r2SCAN meta-GGA gives the O–N complex (OP–NP) in zinc-blende indium phosphide (F-43m, No. 216) (in the q = -1 charge state) a net atomic charge from Bader analysis for one P atom 5.6 Å from the center of the defect of -0.84 e, a net atomic charge from Bader analysis for one P atom 6.1 Å from the center of the defect of -0.83 e and a net atomic charge from Bader analysis for one P atom 6.4 Å from the center of the defect of -0.83 e. r2SCAN meta-GGA predicts that Ga-site Sb (SbGa) in zinc-blende gallium phosphide (F-43m, No. 216) (charge 0, atom: P with 3 Ga at 2.32 to 2.36 Å and 1 Sb at 2.63 Å, 2.6 Å from the defect) has a ground-state Bader charge of P of -0.81 e and a Δq_Bader(P) relative to the pristine bulk of -0.01 e.